Simulation summary

| compound | symmetry | method | result |
|---|---|---|---|
| Pt3Ag3In8Al4 | P4/mmm | PBEsol, quasi-harmonic to first order | direction-averaged linear CTE at room temperature from PBEsol 15.0 10⁻⁶/K; average linear thermal expansion coefficient from 300 to 1000 K calculated with PBEsol 15.5 10⁻⁶/K; PBEsol Grüneisen parameter γ at room temperature 1.91; (∂P/∂T)_V at room temperature from PBEsol 3.67 MPa/K |
| Lu$_2$PbSe$_4$ | Cmc2$_1$, orthorhombic | PBEsol, quasi-harmonic to first order | direction-averaged linear CTE at room temperature from PBEsol 11.8 10⁻⁶/K; average linear thermal expansion coefficient from 300 to 1000 K calculated with PBEsol 12.0 10⁻⁶/K; PBEsol Grüneisen parameter γ at room temperature 1.23; (∂P/∂T)_V at room temperature from PBEsol 1.91 MPa/K |
| Ta$_2$Pr$_3$N$_6$ | I4/mmm, tetragonal | PBEsol, quasi-harmonic to first order | direction-averaged linear CTE at room temperature from PBEsol 8.4 10⁻⁶/K; average linear thermal expansion coefficient from 300 to 1000 K calculated with PBEsol 9.3 10⁻⁶/K; PBEsol Grüneisen parameter γ at room temperature 1.94; (∂P/∂T)_V at room temperature from PBEsol 4.44 MPa/K |
| Ir$_8$HfSc | Amm2, orthorhombic | PBEsol, quasi-harmonic to first order | direction-averaged linear CTE at room temperature from PBEsol 6.8 10⁻⁶/K; average linear thermal expansion coefficient from 300 to 1000 K calculated with PBEsol 7.2 10⁻⁶/K; PBEsol Grüneisen parameter γ at room temperature 2.24 |
| silver iodate | P2$_1$2$_1$2$_1$, orthorhombic | PBEsol, quasi-harmonic to first order | direction-averaged linear CTE at room temperature from PBEsol 24.9 10⁻⁶/K; PBEsol Grüneisen parameter γ at room temperature 1.18; (∂P/∂T)_V at room temperature from PBEsol 2.68 MPa/K |
| Ta$_3$BN | Pnma, orthorhombic | PBEsol, quasi-harmonic to first order | direction-averaged linear CTE at room temperature from PBEsol 5.1 10⁻⁶/K; average linear thermal expansion coefficient from 300 to 1000 K calculated with PBEsol 6.0 10⁻⁶/K; PBEsol Grüneisen parameter γ at room temperature 1.68 |
| BePt$_3$Sc$_3$Si$_2$ | P$\bar{6}$2m, hexagonal | PBEsol, quasi-harmonic to first order | direction-averaged linear CTE at room temperature from PBEsol 8.9 10⁻⁶/K; average linear thermal expansion coefficient from 300 to 1000 K calculated with PBEsol 9.6 10⁻⁶/K; PBEsol Grüneisen parameter γ at room temperature 1.71 |
| KCu6As3 | Cm | PBEsol, quasi-harmonic to first order | direction-averaged linear CTE at room temperature from PBEsol 21.9 10⁻⁶/K; PBEsol Grüneisen parameter γ at room temperature 1.12 |